Computed values

Crystal  Space group  Case  Method  Result
ScBr₂I  C2/m, #12  (001) plane strained biaxially by -1.2%  rev-vdW-DF2  cell volume per atom 32 Å³ per atom
ordered In₀.₅Al₀.₅N  P-4m2, #115  at 2 gigapascals  PBEsol  cell volume per atom 13 Å³ per atom
Pd7Pb  Fm-3m  on the lattice of Ag7Pb  PBEsol  density of states N(E) averaged over approximately EF ± 0.2 eV 1.562 states/eV per atom; Hill-averaged shear modulus GH 20.50 GPa; polycrystalline Young's modulus (Hill) 56.18 GPa; stiffness matrix element C11 88.62 GPa; stiffness matrix element C12 63.99 GPa; stiffness matrix element C44 28.84 GPa
SrPtCuZn  R3m, #160  -  HSE06  computed electronic band gap 0.0 eV